Calculated properties

Formula & Symmetry & Case & Method & Remark & Result \\
\hline
zinc-blende boron phosphide & - & $\mathrm{Be_{B}}$, q = -1 & r²SCAN & - & distance of the beryllium atom from its nominal lattice position 0.00 angstrom \\
tetragonal hafnium diantimonide (HfSb$_2$) & No. 129 & r2SCAN-optimized geometry & PBEsol + Boltzmann transport with a constant mean free path & not checked against measurements & [ρ(B) − ρ(0)]/ρ(0) (orbital, B ⊥ J, mean of three axes, Bλ = 100 T nm) 1.6 %; [ρ(B) − ρ(0)]/ρ(0) (orbital, B ⊥ J, mean of three axes, Bλ = 1000 T nm) 54 %; three-axis-averaged longitudinal orbital magnetoresistance at Bλ = 100 T·nm 0.62 %; three-axis-averaged longitudinal orbital magnetoresistance at Bλ = 1000 T·nm 9.0 % \\
MoOCl(NH$_2$) + O⁺ dissociation channel of isolated MoO$_2$Cl(NH$_2$)⁺ & - & - & ωB97M-V//ωB97X-D3(BJ) & not checked against measurements; a ground state's spin is unsure & dissociation energy at 0 K 9.60 eV \\
clean (111) surface of copper & - & bis(cyclopentadienyl)ruthenium adsorbed on a full inhibitor layer of pyridine (bound by pyridine → C5H4N* + ½ H2; 4.7 per nm²), 1.48 nm² surface unit cell & r2SCAN+rVV10 & - & d$_{min}$(Ru_molecule–H_inhibitor) 3.08 angstrom; z(Ru, precursor) − z(top heavy atom, undisturbed layer) 3.4 angstrom; net Bader charge on the adsorbed molecule 0.01 e \\
the gas-phase reaction Be(NEtMe)2 → BeH(NEtMe) + MeN=CHMe & - & - & r2SCAN-D4//PBE0-D3(BJ) & not checked against measurements; the saddle lies below the separated products & enthalpy of activation at 298 K (one step) 143.8 kJ mol⁻¹ \\
amorphous Si$_{28}$B$_{24}$N$_{54}$C$_8$H$_{10}$ cell representing SiBCN with 8 at.% H & - & one triplet O2 molecule, guest stationary in the most stable position of one cell, its centre 2.66 Å from the nearest atom of the empty glass, nearest guest–host pair O–H at 2.27 Å & r2SCAN+rVV10 & the glass is a bond-switching model; the search can miss sites where the gas takes an electron or reacts; another electronic state may be lower; a lower site may be missing & harmonic wavenumber ν̃ of the highest-frequency guest mode in a rigid glass matrix 1380 1/cm; 2nd largest harmonic wavenumber of the guest species with the host immobilized 120 1/cm; 3rd highest harmonic vibrational wavenumber of the guest in the rigid glass 80 1/cm; 4th highest harmonic frequency from the guest-only partial Hessian 70 1/cm; 5th highest harmonic frequency from the guest-only partial Hessian 50 1/cm; 6th highest harmonic frequency from the guest-only partial Hessian 50 1/cm \\
freestanding ZrO$_2$ membrane with (011) faces and 8 cation layers, derived from the monoclinic P21/c polymorph & - & 1 O removed per 38 Å² of each surface, with 2 Cl added in place of each & r2SCAN+rVV10 & not checked against measurements & surface stress component parallel to the 5.13 Å lattice vector (positive = tensile) -1.55 N/m; surface stress perpendicular to the 5.13 Å cell edge (tensile positive) 1.20 N/m; absolute off-diagonal component of the surface stress tensor, with one axis along the 5.13 Å cell edge 0.40 N/m \\
HF$_2$⁻ attack on the phosphosilicate glass (PSG) model cluster SiF$_3$-OPO(OH)$_2$ in water with rupture of the Si–O bond & - & 3 additional explicit water molecules, 1 M etchant, associative mechanism & r2SCAN-D4/SMD//B3LYP-D4 & this method missed its lab check & ΔG‡(25 °C, largest rise from reactants or any earlier minimum) 35.8 kJ mol⁻¹; common logarithm of the transition-state theory (TST) rate per bond per second in 1 molar etchant at 25 °C 6.5 \\
amorphous Ta$_2$O$_5$ surface with an OH density of 4.7 nm⁻² & - & inhibitor layer of pyridine (bound by pyridine → pyridine*), 1.27 nm² surface unit cell & ωB97M-V//r2SCAN+rVV10 & r2SCAN+rVV10 missed its lab check on layers' densities and losses; one more molecule would fit; one patch of a glass that a learned potential made; the slab has a lower form & maximum coverage before sites run out or added molecules gain over 0.5 eV less than the first 1.6 molecules per nm² \\
bare NiAl(110) & - & C atom (bonded to 3 H and C; one of 2 alike) of intact adsorbed HNEt2, coverage 1.08 per nm² & r2SCAN+rVV10 & - & C–H bond length 1.09 angstrom; r(C-C) 1.51 angstrom; z coordinate relative to the highest non-hydrogen atom of the slab without adsorbate 3.4 angstrom \\
the aqueous cleavage of the Si-Cl bond of SiCl2(OH)-Cl by water & - & 3 further explicit waters, in pure water, associative path & ωB97M-V/SMD//B3LYP-D4 & this method missed its lab check & product complex (PC) electronic energy relative to infinitely separated reactants -80.6 kJ mol⁻¹ \\
hydroxylated α-Al2O3(0001), with 15.3 bridging OH per nm² & - & C atom (bonded to 3 H and O; one of 4 alike) of intact adsorbed Sn(OMe)4, coverage 0.73 per nm² & r2SCAN ΔSCF on r2SCAN+rVV10 geometries & not checked against measurements & core-level C 1s binding-energy shift (relative to C bonded to 3 H and O in gaseous Sn(OMe)4) -1.52 eV; initial-state part of the C 1s shift (relative to C bonded to 3 H and O in gaseous Sn(OMe)4) -0.61 eV; final-state (screening) part of the C 1s shift (relative to C bonded to 3 H and O in gaseous Sn(OMe)4) -0.91 eV \\
pristine am-InGaZnO$_4$ surface & - & C atom (bonded to 3 H and N; one of 2 alike) of intact adsorbed SiH3(NMe2), areal coverage of 0.86 per square nanometer & HSE06 ΔSCF on r2SCAN+rVV10 geometries & its lab check passed, but had no case like this; one small patch, and a learned potential made the glass; at best metastable, as a reacted form is lower & C 1s binding energy (referenced to the vacuum level of the adsorbate-free surface, calibrated to one measured line) 291.22 eV \\
the gas-phase ion-pair formation e⁻ + SnH2(vinyl) → SnH(vinyl)⁺ (rearranged) + H⁻ + e⁻ & - & - & PBE0-D3(BJ)//ωB97X-D3(BJ) & not checked against measurements & E$_{th}$ (thermochemical, 0 K) 7.81 eV \\
gaseous Ni(NH2) & - & name: amidonickel & ωB97M-V//ωB97X-D3(BJ) & - & cation energy change on optimisation from the neutral molecule's geometry 0.00 eV \\
NaGe6As6 & C2/m & r2SCAN structure, axes b < c < a & PBEsol + Boltzmann transport with a constant mean free path & the same calculation in r2SCAN missed its lab check; a component's sign depends on the scattering that is assumed; so anisotropic that a polycrystal's value can lie far from the mean & direction-averaged ordinary low-field Hall coefficient R$_H$ at 295 K (negative for electrons) -10.2 ×10⁻¹⁰ m³/C \\
elementary step N(CH$_3$)$_3$* + * → CH$_3$N(CH$_2$)CH$_3$* + H* on RuAl(100) with Al termination & - & - & harmonic transition-state theory on rev-vdW-DF2 & this method missed its lab check on barriers & log10 of the forward rate coefficient in s⁻¹ at 200 °C -0.6; log10 of the forward rate coefficient in s⁻¹ at 300 °C 1.7; log10 of the forward rate coefficient in s⁻¹ at 400 °C 3.3; log10 of the backward rate constant in site⁻¹ s⁻¹ at 300 °C and unit coverages 0.3; log10 of the reactive sticking coefficient at 300 °C -7.1 \\
gas-phase reaction HN(CH3)2 + Si(OCH3)(OSiH3)3 → Si(OH)(OSiH3)3 + N(CH3)3 & - & second reactant: a molecular model of a methoxy group; surface modeled: silica & ωB97M-V//ωB97X-D3(BJ) & not checked against measurements & 298 K activation enthalpy for the singlet channel measured from the separated-reactant asymptote 251.1 kJ mol⁻¹ \\
gaseous SO2I2 & - & name: diiododioxosulfur & ωB97X-D3(BJ) & - & S partial atomic charge (Hirshfeld) 0.42 e; partial charge per O atom (Hirshfeld) -0.27 e; partial charge per I atom (Hirshfeld) 0.06 e \\
a 2-atom W cluster on Si(100)-(2×1), with one H on each dimer atom & - & lowest form found, including any reaction with the surface & r2SCAN+rVV10 & this method missed its lab check; an atom lies within the surface; includes the cost of raising sunken adatoms to the surface; it reacts with the surface, and a lower structure may well be missing & energy gain per atom on clustering of isolated adatoms (positive if clustering is favourable) 1.30 eV \\
F adatom on amorphous HfO$_2$ with 6.7 OH/nm² & - & surface concentration 0.84E14 cm-2 & RPBE-D3//r2SCAN+rVV10 & not checked against measurements; one small patch, and a learned potential made the glass & E$_{ads}$ (negative for stable adsorption) -2.76 eV; adsorption energy referenced to half a gas-phase F$_2$ molecule -1.78 eV \\
reaction Ru(EtCp)* → Ru(cyclo[C(CHCH3)CHCHCHCH])* + H* on Ru(10-11) & - & - & rev-vdW-DF2 & this method missed its lab check & transition-state energy relative to the adsorbed reactant 0.60 eV \\
4-atom W cluster on α-cristobalite SiO$_2$(101) at 4.9 Cl nm⁻² & - & unreacted with the surface & rev-vdW-DF2 & the same calculation in r2SCAN+rVV10 missed its lab check; may include a change of the surface itself; rests on an intact structure that is metastable against reacting with the surface & energy of the heaped or upright form less the flat-lying form -1.38 eV \\
amorphous 4:2:3 indium-gallium-zinc oxide & - & O atom (neighbours Ga at 1.84 Å (which has 3 O), Zn at 1.90 Å (4 O), In at 2.08 Å (5 O); 2.02 Å from the defect) at an O vacancy holding one H (charge +1; as H on metal; the missing O was bonded to 2 In and 2 Ga; nearest metals Ga at 1.8 Å, Ga at 2.1 Å, In at 2.5 Å, In at 2.5 Å and Zn at 3.2 Å) & LAK ΔSCF on r2SCAN geometries & not checked against measurements; a learned potential made the glass; without the cell's charged background, about 0.2 eV higher per unit of positive charge & O 1s core-level shift (CLS) from the mean O binding energy in the pristine film 0.34 eV \\
tetragonal Y$_2$Au$_2$In & No. 127 & r2SCAN-optimized geometry & r2SCAN + Boltzmann transport with a constant mean free path & this method missed its lab check; the mean Hall coefficient's sign depends on the scattering that is assumed; the bands' parts of the mean Hall coefficient nearly cancel, so unequal scattering could change even its sign; so anisotropic that a polycrystal's value can lie far from the mean & ordinary R$_H$ at 295 K (H ∥ a, low-field limit, negative if electron-like) 0.846 ×10⁻¹⁰ m³/C; ordinary weak-field Hall coefficient at 295 K with the field along the c axis (negative for electron-like carriers) -1.15 ×10⁻¹⁰ m³/C; direction-averaged ordinary low-field Hall coefficient R$_H$ at 295 K (negative for electrons) 0.180 ×10⁻¹⁰ m³/C \\
Ge–H bond-breaking reaction of GeH$_3$-H with HF in water & - & adduct-free direct pathway, 1 M etchant, 3 added explicit waters & r2SCAN-D4/SMD//B3LYP-D4 & this method missed its lab check; the change with temperature is unreliable; ωB97M-V's barriers for Ge and SiGe are far above those from measured etch rates & common logarithm of the transition-state theory (TST) rate per bond per second in 1 molar etchant at 80 °C -6.8 \\
clean germanium-terminated silicon (001) surface, 2×1 & - & reaction Si (adatom) + Ge (top layer) → Si (top layer) + Ge (adatom) (an adatom's exchange into the top layer), surface cell area 2.36 nm² & transition-state theory on RPBE//r2SCAN+rVV10 & not checked against measurements & log₁₀ of the first-order rate constant for barrier crossing at 400 °C, in s⁻¹ 6.9; log₁₀ of the first-order rate constant for barrier crossing at 600 °C, in s⁻¹ 8.3; log₁₀ of the first-order rate constant for barrier crossing at 800 °C, in s⁻¹ 9.2; log₁₀ of the first-order rate constant for barrier crossing at 1000 °C, in s⁻¹ 9.8 \\
precursor complex for gas-phase formation of Ru(OH)$_2$F$_4$ by addition of RuOF$_4$ and H$_2$O & - & spin-zero state & ωB97X-D3(BJ) (ωB97X-V for some structures) & - & entropy change from the isolated reactants at 298 K and 1 bar -129.6 J/(mol K) \\
zinc-blende gallium arsenide & - & $\mathrm{H_{i}}$, q = +1 & GGA-PBEsol & from a small supercell, whose images affect the defect strongly & distance between H and its nearest As neighbour 1.56 angstrom; distance between H and its nearest Ga neighbour 1.86 angstrom; H–Ga distance (2nd to 4th nearest Ga atoms) 3.17 angstrom; H–As distance (2nd to 4th nearest As atoms) 3.23 angstrom \\
Ag on free-standing 1L h-BN with a V_B whose 3 under-coordinated rim atoms are replaced by O & - & adsorption minimum, periodically repeated 71-atom sheet & HSE06+rVV10 on r2SCAN+rVV10 geometries & - & E$_{HOMO}$ vs. vacuum level on the side with the atom -4.08 eV; bottom empty electronic level, measured from the vacuum level on the side where the atom sits -2.51 eV \\
gas-phase ligand exchange Rh(acac)(cod) + Si2H6 → RhH(cod) + CH3C(O)CHC(CH3)OSiH2SiH3 & - & acac: acetylacetonate, cod: 1,5-cyclooctadiene & ωB97X-D3(BJ) & - & length of the newly formed Rh–H bond in the first product 1.59 angstrom; BO_Mayer(Rh–H) of the new bond in product 1 0.89; Hirshfeld partial charge on the Rh atom of the first product 0.26 e; Si–O internuclear separation for the new bond in the second-listed product 1.70 angstrom; MBO of the newly formed Si–O bond in product 2 1.09; Hirshfeld net atomic charge on the silicon atom at the site of reaction in the second product 0.28 e \\
electron-attachment-induced dissociation of gaseous BH$_3$(thf) into H and a loose complex of fragments with overall formula BH$_2$(thf)⁻ & - & thf: tetrahydrofuran & r2SCAN-D4//ωB97X-D3(BJ) & not checked against measurements; a ground state's spin is unsure & E$_{th}$ (thermochemical, 0 K) 4.41 eV \\